## Pd₂PtAl₂ [C2, no. 5]
PET-OMat-S (machine-learned potential) results
lowest optical-branch frequency at the BZ center (negative for an imaginary mode): 16.75 cm-1

## SbAsTe₃ [P1, no. 1]
PET-OMat-S+D3(BJ) (machine-learned potential) results
Hill shear modulus: 13.44 GPa
E_Hill: 34.56 GPa
highest zone-center phonon frequency of the computed cell: 183.1 cm-1
energy difference ΔE with respect to the P21/m ordered configuration: 4.605 meV atom⁻¹
ν (Hill average): 0.285
longitudinal wave speed cL in a polycrystal: 2.673 km/s

## In₂GaAlSb₂As₂ [Cm, no. 8], uniaxial [001] strain of +1.6%, laterally clamped
DFT-r2SCAN results
strain-induced change in total energy: 2.200 meV atom⁻¹
uniaxial stress (tension positive): 1.555 GPa

## MgCd₂Hg₂S₅ [R3m, no. 160], at 2 gigapascals
DFT-r2SCAN results
ΔV/V0: -3.068 %

## LaRh2O6 [P-31m], +1.2% biaxial strain in the (10-10) plane
MACE-MPA-0 (machine-learned potential) results
mean atomic volume: 13.8 Å3/atom

## Ag₃CuS₂ [I4₁/a, no. 88], -0.8% biaxial strain parallel to (001)
mTASK results
remark: doubtful
directionally averaged hole effective mass (harmonic mean): 0.721 m_e

## Cd6Au [R-3], on the lattice of Cd6Cu
DFT-HSE06 results
N(E) within ~0.2 eV of EF: 0.284 states/eV per atom

## MgCu₂SiS₂TeSe [P1, no. 1]
DFT-HSE06 results
computed band gap: 2.08 eV

## Sr₄CuAuSb₂ [P4/mmm, no. 123]
DFT-PBEsol results
computed band gap: 0.16 eV

## Sr₂SnPbO₆ [C2/m, no. 12]
DFT-PBEsol results
computed band gap: 1.02 eV

## Rb₂LaReN₄ [I4̄, no. 82], at 0.5 gigapascals
SevenNet-l3i5 (machine-learned potential) results
remark: doubtful: it relaxed to a cell whose proportions differ from the given one's by over 8%
mean atomic volume: 21.2 Å3/atom

## SrPtTeO₆ [P312, no. 149]
r2SCAN0 results
computed band gap: 5.19 eV

## Y₈Se₃ [R3̄m, no. 166]
DFT-PBEsol results
N(E) within ~0.4 eV of EF: 1.063 states/eV per atom

## Cs₂SCl₂Br₄ [I4/mmm, no. 139]
DFT-r2SCAN results
heat of formation: -1.13 eV/atom

## RuZn₇ [Fm3̄m, no. 225]
PET-OMat-S (machine-learned potential) results
lowest optical-branch frequency at the BZ center (negative for an imaginary mode): 85.84 cm-1

## ZrCrSi₄C₆ [Pmm2, no. 25], [001] axis strained uniaxially by -3%
SCAN results
magnetic moment per atom: 0.16 μB per atom

## Ga₄As₃Sb [P4̄m2, no. 115]
GFN1-xTB (tight binding) results
Hill shear modulus: 23.61 GPa
E_Hill: 62.20 GPa
elastic modulus C11: 87.24 GPa
elastic modulus C12: 38.33 GPa
elastic modulus C13: 44.42 GPa
elastic modulus C33: 82.26 GPa

## C₆H₁₈BGaO [P2₁/c, no. 14], at 0.5 gigapascals
revPBE0 results
computed direct band gap: 7.865 eV

## Cr₆Ni₃Pt [Amm2, no. 38], at 8 gigapascals
DFT-r2SCAN results
mean atomic volume: 11.1 Å3/atom

## NpCuPO [P4/nmm, no. 129], [001] axis strained uniaxially by +1.6%
DFT-PBEsol results
computed band gap: 0.00 eV

## HfRu₂NiGe₂ [P4̄m2, no. 115]
DFT-r2SCAN results
N(E) within ~0.2 eV of EF: 0.356 states/eV per atom

## NpI₃ (neptunium triiodide) [P6₃/m, no. 176]
DFT-PBEsol results
remark: not the ground state
heat of formation: -0.97 eV/atom
experimental value: NpI3 (Cmcm): formation enthalpy -120 kcal/mol, or -1.3 eV/atom (298 K)

## Hf₂CN₄ [P3̄m1, no. 164], +3% biaxial strain parallel to (0001)
PET-OMat-S+D3(BJ) (machine-learned potential) results
mean atomic volume: 12.7 Å3/atom

## Fe₂Mn₃Pt [P3̄m1, no. 164], -1.2% biaxial strain parallel to (0001)
PET-OMat-S (machine-learned potential) results
mean atomic volume: 12.3 Å3/atom

## MgCd₂Te₃ [C222, no. 21], C222 chemical order, 13% hetero-pairs
DFT-r2SCAN results
energy difference ΔE with respect to the C2 ordered configuration: -0.943 meV atom⁻¹

## CrAl₂S₄ [P1̄, no. 2]
SevenNet-0 (machine-learned potential) results
remark: doubtful
mean atomic volume: 17.2 Å3/atom

## CuYS₂ [P4̄m2, no. 115]
MGGAC results
remark: doubtful
directionally averaged hole effective mass (harmonic mean): 1.569 m_e

## Rb₂Li₄Ac₂BiSb₃ [Cm, no. 8]
DFT-PBEsol results
mean atomic volume: 31.4 Å3/atom

## CoIr₃Ge₂ [P6̄m2, no. 187], at 2 gigapascals
DFT-PBEsol results
N(E) within ~0.2 eV of EF: 0.609 states/eV per atom

## NbNi₂ [Fd3̄m, no. 227], -1.6% biaxial strain parallel to (001)
MN15-L results
N(E) within ~0.2 eV of EF: 1.661 states/eV per atom

## HfVAl₂N₂ [Amm2, no. 38]
DFT-HSE06 results
N(E) within ~0.2 eV of EF: 0.420 states/eV per atom

## Ba₂ZnS₃ [Pnma, no. 62], +1.6% biaxial strain parallel to (001)
optB88-vdW results
electron effective mass m*: 0.59 m_e